DFT results

(111)-oriented antifluorite Mg2Sn surface, 3.9 Å slab | GGA-PBEsol | CBM depth below vacuum 3.33 eV
HfTiS2Se2 (space group P2/m), sheet, 3 layers | GGA-PBEsol | electron work function 5.52 eV
InAlO3 (space group R3c) | PBE+D3 | computed direct band gap 2.524 eV
(11-20)-oriented ordered Mg0.5Zn0.5Te surface (space group P3m1), 6.7 Å slab | GGA-PBE | E_surf 0.25 J/m^2